First-principles data

crystal, symmetry, system, method, result
Ba2PrAsS2, I4/mmm, -, r²SCAN+rVV10 with independent particles and HSE06's gap, difference in optical absorption threshold between polarizations 1.15 eV; high-frequency dielectric constant ε∞ in the independent-particle approximation 9.12; photovoltaic efficiency limit for an absorber thickness of 500 nm 14.4 %; optical absorption coefficient α at 589 nm 12.55 per μm
NiPdO3, R-3, "gap: own, wavelength: 496, thickness: 200", r²SCAN+U with independent particles and r²SCAN+U's gap, difference in optical absorption threshold between polarizations 0.00 eV; optical absorption coefficient α at 496 nm 42.15 per μm; photovoltaic efficiency limit for an absorber thickness of 200 nm 23.0 %; high-frequency dielectric constant ε∞ in the independent-particle approximation 10.56
CuBe4N3, R-3m, "gap: HSE06, wavelength: 589, thickness: 500", r²SCAN+rVV10 with independent particles and HSE06's gap, difference in optical absorption threshold between polarizations 0.53 eV; optical absorption coefficient α at 589 nm 0.00 per μm; photovoltaic efficiency limit for an absorber thickness of 500 nm 15.5 %; high-frequency dielectric constant ε∞ in the independent-particle approximation 6.39
LiYVWO6, R3, -, r²SCAN+U with independent particles and r²SCAN+U's gap, difference in optical absorption threshold between polarizations 0.10 eV; high-frequency dielectric constant ε∞ in the independent-particle approximation 8.25; optical absorption coefficient α at 589 nm 17.21 per μm; photovoltaic efficiency limit for an absorber thickness of 30 nm 17.0 %
Zn3SnGeTe5, R3m, -, r²SCAN with independent particles and HSE06's gap, difference in optical absorption threshold between polarizations 0.07 eV; high-frequency dielectric constant ε∞ in the independent-particle approximation 13.76; photovoltaic efficiency limit for an absorber thickness of 30 nm 15.5 %; optical absorption coefficient α at 589 nm 24.38 per μm
ordered CsSn2.5Si1.5B8N8F12, P1, "gap: HSE06, wavelength: 589, thickness: 500", r²SCAN with independent particles and HSE06's gap, difference in optical absorption threshold between polarizations 0.30 eV; optical absorption coefficient α at 589 nm 0.00 per μm; photovoltaic efficiency limit for an absorber thickness of 500 nm 0.0 %; high-frequency dielectric constant ε∞ in the independent-particle approximation 2.56; Abbe number (νd) 34.4
FeRhO3, R3c, "gap: own, wavelength: 589, thickness: 500", r²SCAN+U with independent particles and r²SCAN+U's gap, difference in optical absorption threshold between polarizations 0.00 eV; optical absorption coefficient α at 589 nm 28.29 per μm; photovoltaic efficiency limit for an absorber thickness of 500 nm 29.2 %; high-frequency dielectric constant ε∞ in the independent-particle approximation 9.82
Cu3PO4, P-3m1, -, r²SCAN with independent particles and HSE06's gap, difference in optical absorption threshold between polarizations 0.22 eV; high-frequency dielectric constant ε∞ in the independent-particle approximation 4.47; photovoltaic efficiency limit for an absorber thickness of 500 nm 10.3 %; optical absorption coefficient α at 589 nm 0.00 per μm
Cs2RbHf3Ge3SbO16, Cm, "gap: HSE06, wavelength: 589, thickness: 500", r²SCAN with independent particles and HSE06's gap, difference in optical absorption threshold between polarizations 0.03 eV; optical absorption coefficient α at 589 nm 0.00 per μm; photovoltaic efficiency limit for an absorber thickness of 500 nm 0.0 %; high-frequency dielectric constant ε∞ in the independent-particle approximation 2.62; Abbe number (νd) 47.0
PdO2, Pnnm, "gap: G0W0, wavelength: 248, thickness: 500", r²SCAN+rVV10 with independent particles and G0W0's gap, difference in optical absorption threshold between polarizations 0.12 eV; optical absorption coefficient α at 248 nm 132.43 per μm; photovoltaic efficiency limit for an absorber thickness of 500 nm 19.7 %; high-frequency dielectric constant ε∞ in the independent-particle approximation 17.77
LiPdCrO4, Imma, "gap: own, wavelength: 589, thickness: 200", r²SCAN+U with independent particles and r²SCAN+U's gap, difference in optical absorption threshold between polarizations 0.05 eV; optical absorption coefficient α at 589 nm 15.11 per μm; photovoltaic efficiency limit for an absorber thickness of 200 nm 19.4 %; high-frequency dielectric constant ε∞ in the independent-particle approximation 7.22
In2GaSiSe3, P-3m1, -, r²SCAN with independent particles and HSE06's gap, difference in optical absorption threshold between polarizations 1.20 eV; high-frequency dielectric constant ε∞ in the independent-particle approximation 8.15; photovoltaic efficiency limit for an absorber thickness of 500 nm 26.2 %; optical absorption coefficient α at 589 nm 2.23 per μm
GaAsHI, P3m1, -, r²SCAN with independent particles and HSE06's gap, difference in optical absorption threshold between polarizations 2.01 eV; high-frequency dielectric constant ε∞ in the independent-particle approximation 6.32; photovoltaic efficiency limit for an absorber thickness of 500 nm 28.1 %; optical absorption coefficient α at 589 nm 1.99 per μm
Fe6O7, P21/c, "gap: own, wavelength: 589, thickness: 30", r²SCAN+U with independent particles and r²SCAN+U's gap, difference in optical absorption threshold between polarizations 0.32 eV; optical absorption coefficient α at 589 nm 0.85 per μm; photovoltaic efficiency limit for an absorber thickness of 30 nm 7.6 %; high-frequency dielectric constant ε∞ in the independent-particle approximation 6.14